barium magnesium silicide Ba5Mg19Si12 in P-62m by r2SCAN -> electrons per atom (filled shells, Ba 5p) 6.0, band centre from the Fermi level (filled shells, Ba 5p) -13.80 eV, electrons per atom (filled shells, Si 3p) 4.5, band centre from the Fermi level (filled shells, Si 3p) -2.13 eV
potassium iron neptunium oxide K2FeNpO6 in Fm-3m by r²SCAN+U -> electrons per atom (filled shells, Np 5f) 3.5, band centre from the valence band top (filled shells, Np 5f) -2.42 eV, electrons per atom (filled shells, O 2p) 4.7, band centre from the valence band top (filled shells, O 2p) -2.30 eV
intermetallic ZrCuGa2 in P4/mmm by r2SCAN -> electrons per atom (filled shells, Zr 4d) 3.4, band centre from the Fermi level (filled shells, Zr 4d) -2.26 eV, electrons per atom (filled shells, Cu 3d) 9.7, band centre from the Fermi level (filled shells, Cu 3d) -2.99 eV, electrons per atom (filled shells, Ga 4s) 1.1, band centre from the Fermi level (filled shells, Ga 4s) -6.59 eV
lithium calcium lutetium fluoride Li2CaLuF8 in I-4 by r2SCAN -> electrons per atom (filled shells, Lu 5d) 1.0, band centre from the Fermi level (filled shells, Lu 5d) -2.31 eV, electrons per atom (filled shells, Lu 4f) 13.9, band centre from the Fermi level (filled shells, Lu 4f) -0.87 eV, electrons per atom (filled shells, F 2p) 5.6, band centre from the Fermi level (filled shells, F 2p) -1.39 eV
praseodymium cobalt phosphide PrCo8P5 in Pmmn by r2SCAN -> electrons per atom (filled shells, Pr 5d) 2.4, band centre from the Fermi level (filled shells, Pr 5d) -3.42 eV, electrons per atom (filled shells, Co 3d) 7.9, band centre from the Fermi level (filled shells, Co 3d) -2.41 eV, electrons per atom (filled shells, P 3p) 3.7, band centre from the Fermi level (filled shells, P 3p) -5.59 eV
BaMnPoO6 in P312 by r2SCAN -> electrons per atom (filled shells, O 2p) 5.0, band centre from the valence band top (filled shells, O 2p) -2.12 eV
C18H12BrN5O in P-1 by r²SCAN+rVV10 -> electrons per atom (filled shells, C 2p) 2.7, band centre from the valence band top (filled shells, C 2p) -4.73 eV, electrons per atom (filled shells, H 1s) 0.7, band centre from the valence band top (filled shells, H 1s) -5.38 eV, electrons per atom (filled shells, O 2p) 4.6, band centre from the valence band top (filled shells, O 2p) -2.93 eV
intermetallic Zr2Co3Sn2 in R3m by r2SCAN -> electrons per atom (filled shells, Sn 5p) 3.1, band centre from the Fermi level (filled shells, Sn 5p) -3.35 eV
La4O4Se2S in Amm2 by r2SCAN -> electrons per atom (filled shells, La 5d) 1.3, band centre from the valence band top (filled shells, La 5d) -2.88 eV, electrons per atom (filled shells, La 4f) 0.2, band centre from the valence band top (filled shells, La 4f) -2.09 eV, electrons per atom (filled shells, O 2p) 4.7, band centre from the valence band top (filled shells, O 2p) -2.65 eV
intermetallic Ca2PtIn6 in P-3m1 by r2SCAN -> electrons per atom (filled shells, Pt 5d) 9.1, band centre from the Fermi level (filled shells, Pt 5d) -3.28 eV, electrons per atom (filled shells, In 5s) 1.2, band centre from the Fermi level (filled shells, In 5s) -5.53 eV, electrons per atom (filled shells, In 5p) 2.3, band centre from the Fermi level (filled shells, In 5p) -2.99 eV
Cs2CuBr5 in I4mm by r²SCAN+rVV10 -> electrons per atom (filled shells, Cs 5p) 6.0, band centre from the valence band top (filled shells, Cs 5p) -6.94 eV, electrons per atom (filled shells, Cu 3d) 9.4, band centre from the valence band top (filled shells, Cu 3d) -2.74 eV, electrons per atom (filled shells, Br 4p) 5.5, band centre from the valence band top (filled shells, Br 4p) -1.75 eV
La2Mg5Ag5 in Pmmm by r2SCAN -> electrons per atom (filled shells, La 5d) 2.7, band centre from the Fermi level (filled shells, La 5d) -1.51 eV, electrons per atom (filled shells, La 4f) 0.1, band centre from the Fermi level (filled shells, La 4f) -1.58 eV, electrons per atom (filled shells, Ag 4d) 9.8, band centre from the Fermi level (filled shells, Ag 4d) -5.14 eV
C16H12BF4FeNO2 in P-1 by r²SCAN+rVV10 -> electrons per atom (filled shells, B 2p) 0.8, band centre from the valence band top (filled shells, B 2p) -6.13 eV, electrons per atom (filled shells, C 2p) 2.7, band centre from the valence band top (filled shells, C 2p) -4.78 eV, electrons per atom (filled shells, O 2p) 4.4, band centre from the valence band top (filled shells, O 2p) -6.15 eV
KZrF5·H2O in P2_1/c by r2SCAN -> electrons per atom (filled shells, K 3p) 6.0, band centre from the valence band top (filled shells, K 3p) -9.15 eV, electrons per atom (filled shells, Zr 4d) 1.5, band centre from the valence band top (filled shells, Zr 4d) -2.84 eV, electrons per atom (filled shells, O 2p) 5.0, band centre from the valence band top (filled shells, O 2p) -2.74 eV
titanium gallium carbide Ti3GaC in Cmmm by r2SCAN -> electrons per atom (filled shells, Ti 3d) 2.8, band centre from the Fermi level (filled shells, Ti 3d) -2.12 eV, electrons per atom (filled shells, Ga 4s) 1.2, band centre from the Fermi level (filled shells, Ga 4s) -6.86 eV, electrons per atom (filled shells, Ga 4p) 2.6, band centre from the Fermi level (filled shells, Ga 4p) -2.49 eV
intermetallic Sc4PdCu2Ag in R-3m by r2SCAN -> electrons per atom (filled shells, Ag 4d) 9.7, band centre from the Fermi level (filled shells, Ag 4d) -5.58 eV
Y2Mg17 in R-3m by r2SCAN -> electrons per atom (filled shells, Y 4d) 2.7, band centre from the Fermi level (filled shells, Y 4d) -1.11 eV
NH4CuCl3 in P-4m2 by r²SCAN+U -> electrons per atom (filled shells, Cl 3p) 5.6, band centre from the Fermi level (filled shells, Cl 3p) -2.19 eV
Cr3C in Pnma by r2SCAN -> electrons per atom (filled shells, Cr 3d) 5.1, band centre from the Fermi level (filled shells, Cr 3d) -2.44 eV, electrons per atom (filled shells, C 2p) 3.3, band centre from the Fermi level (filled shells, C 2p) -5.20 eV
intermetallic Au2PdAl in Fmmm by r2SCAN -> electrons per atom (filled shells, Au 5d) 9.7, band centre from the Fermi level (filled shells, Au 5d) -5.03 eV, electrons per atom (filled shells, Pd 4d) 9.4, band centre from the Fermi level (filled shells, Pd 4d) -3.15 eV, electrons per atom (filled shells, Al 3p) 2.3, band centre from the Fermi level (filled shells, Al 3p) -4.49 eV
iron germanide Fe2Ge in I4/mmm by r2SCAN -> electrons per atom (filled shells, Fe 3d) 6.8, band centre from the Fermi level (filled shells, Fe 3d) -3.00 eV, electrons per atom (filled shells, Ge 4s) 1.5, band centre from the Fermi level (filled shells, Ge 4s) -9.73 eV, electrons per atom (filled shells, Ge 4p) 3.2, band centre from the Fermi level (filled shells, Ge 4p) -4.62 eV
strontium silver scandium selenide SrAgScSe3 in C2/m by r2SCAN -> electrons per atom (filled shells, Ag 4d) 9.8, band centre from the valence band top (filled shells, Ag 4d) -3.92 eV, electrons per atom (filled shells, Sc 3d) 1.6, electrons per atom (filled shells, Se 4p) 5.0, band centre from the valence band top (filled shells, Se 4p) -2.91 eV
C9H14N4O in P-1 by r²SCAN+rVV10 -> electrons per atom (filled shells, C 2p) 2.8, band centre from the valence band top (filled shells, C 2p) -5.19 eV, electrons per atom (filled shells, H 1s) 0.7, band centre from the valence band top (filled shells, H 1s) -5.61 eV, electrons per atom (filled shells, O 2p) 4.1, band centre from the valence band top (filled shells, O 2p) -5.94 eV
potassium strontium tantalum oxide KSr2TaO5 in Immm by r2SCAN -> electrons per atom (filled shells, K 3p) 6.0, band centre from the valence band top (filled shells, K 3p) -12.40 eV, electrons per atom (filled shells, Ta 5d) 2.4, band centre from the valence band top (filled shells, Ta 5d) -3.30 eV, electrons per atom (filled shells, O 2p) 5.1, band centre from the valence band top (filled shells, O 2p) -1.74 eV
lithium protactinium plutonium selenide Li3Pa2PuSe6 in C2/m by r2SCAN -> electrons per atom (filled shells, Pa 6d) 2.5, electrons per atom (filled shells, Pa 5f) 1.8, band centre from the valence band top (filled shells, Pa 5f) -1.08 eV, electrons per atom (filled shells, Pu 6d) 2.0, electrons per atom (filled shells, Pu 5f) 5.5, band centre from the valence band top (filled shells, Pu 5f) -0.76 eV
C8H20N2O4 in P-1 by r²SCAN+rVV10 -> electrons per atom (filled shells, N 2p) 3.9, band centre from the valence band top (filled shells, N 2p) -5.99 eV
Tl4Br3F2 in C2/m by r²SCAN+rVV10 -> electrons per atom (filled shells, F 2p) 5.6, band centre from the Fermi level (filled shells, F 2p) -3.41 eV
UCoP2 in P4/nmm by r2SCAN -> electrons per atom (filled shells, U 6d) 2.8, electrons per atom (filled shells, U 5f) 3.0, band centre from the Fermi level (filled shells, U 5f) -0.56 eV, electrons per atom (filled shells, Co 3d) 7.9, band centre from the Fermi level (filled shells, Co 3d) -2.25 eV, electrons per atom (filled shells, P 3p) 3.4
CsV2O13I3 in Ima2 by r2SCAN -> electrons per atom (filled shells, Cs 5p) 6.0, band centre from the valence band top (filled shells, Cs 5p) -5.93 eV, electrons per atom (filled shells, V 3d) 2.9, band centre from the valence band top (filled shells, V 3d) -3.63 eV, electrons per atom (filled shells, I 5p) 2.2, band centre from the valence band top (filled shells, I 5p) -5.25 eV
rubidium potassium titanium oxide RbKTiO3 in P2_1/m by r2SCAN -> electrons per atom (filled shells, O 2p) 5.0, band centre from the valence band top (filled shells, O 2p) -1.45 eV
rubidium potassium ruthenium oxide Rb3KRu2O8 in P-3m1 by r2SCAN -> electrons per atom (filled shells, O 2p) 4.8, band centre from the valence band top (filled shells, O 2p) -3.70 eV
sodium aluminum hydride NaAlH3 in Imm2 by r2SCAN -> electrons per atom (filled shells, Al 3p) 2.1, band centre from the valence band top (filled shells, Al 3p) -2.17 eV, electrons per atom (filled shells, H 1s) 1.3, band centre from the valence band top (filled shells, H 1s) -3.31 eV